the 180° domain wall on (31-40) in wurtzite GaN, an IDB* with a kink every 3½ cells, whose step moves those kinks, at -1% biaxial strain across the polar axis
functional: r2SCAN meta-GGA
remark: not checked against measurements
DW energy: 380.1 mJ/m²
barrier to domain-wall propagation by one step, whole wall moving together: 165.2 mJ/m²
polarization change from one side of the DW to the other: 275.1 μC/cm2

MoOF4 [P21/c]
functional: r2SCAN+rVV10//rev-vdW-DF2
remark: not checked against measurements; has imaginary modes
formation enthalpy at 298 K in the harmonic approximation, referenced to solid Mo, O$_{2}$ gas at 1 bar and F$_{2}$ gas at 1 bar: -2.615 eV per atom